Calculations on Ni(PF3)3 on Al/Ni-terminated NiAl(110) with rev-vdW-DF2 yield a shortest Ni–Al bond length between adsorbate and surface of 2.56 angstrom, a minimum Ni(ads)-Ni(surf) bond distance of 2.67 angstrom, an intra-adsorbate Ni–P bond length of 2.11 angstrom and a longest F–P bond in the adsorbed species of 1.59 angstrom.